We ran r2SCAN meta-GGA on Mn2CoNi in No. 123 and found that its absorptive part of the interband relative permittivity at 3 eV is 19 and its absorptive part of the interband relative permittivity at 5 eV is 8.2. When Li2PuF8 in No. 12 is calculated with r2SCAN meta-GGA, the hole effective mass at 12° from the a axis is 4.8 m_0, the b-axis hole mass mh,b is 9.5 m_0 and the hole effective mass at 12° from the normal to the ab plane is 14 m_0. When La2WN3 in Immm is calculated with r2SCAN meta-GGA, the mean atomic volume is 15.9 Å^3/atom. When YScPd2Ga2 in P-3m1 is calculated with r2SCAN meta-GGA, the absorptive part of the interband relative permittivity at 3 eV is 8.9 and the absorptive part of the interband relative permittivity at 5 eV is 7.6. We ran r2SCAN+U on RbFeAs2O7 in No. 2 and found that its mean net atomic charge of Rb from Bader analysis is 0.90 e, its mean net atomic charge of Fe from Bader analysis is 2.06 e, its mean net atomic charge of As from Bader analysis is 2.83 e and its mean net atomic charge of O from Bader analysis is -1.23 e. We ran r2SCAN+rVV10 on C8H6Br2O2 in P21/c and found that its formation energy relative to the convex hull is 226 meV per atom, its cohesive energy (E_coh) is 4.92 eV atom⁻¹ and its ρ_calc is 2.28 g/cm^3. We ran r2SCAN shifted to the HSE06 gap on K3VO2S2 in No. 14 and found that its refractive index at 589 nm normal to the ab plane is 1.91, its a-axis refractive index at 589 nm is 1.95 and its refractive index along the b axis at 589 nm is 2.08. When Nb6RhSb in No. 200 is calculated with r2SCAN meta-GGA, the mean atomic volume is 17.8 Å^3/atom.